{"formula": "Sn substituting for Cu at the (211) twin boundary in θ-CuAl2", "case": "one solute atom per 0.74 nm²", "xc": "DFT-r2SCAN", "remark": "not checked against measurements; a lower, rearranged form isn't counted", "solute binding energy at the most stable site relative to a substitutional site in bulk CuAl2, negative if bound [eV]": -0.38}